First-principles data

Task: estimate the PBEsol0 result for SrCeO₃ (strontium cerate) (space group P3m1) (-2% biaxial strain in the (0001) plane).
Answer: calculated E_gap 4.36 eV

Q: What does r2SCAN meta-GGA give for TaCrTe₄ (space group P6̄m2) (remark: doubtful: the cells may be in different spin or electronic states, so their differences needn't come from the stated change)?
A: The total magnetic moment per atom is 0.35 Bohr magnetons per atom.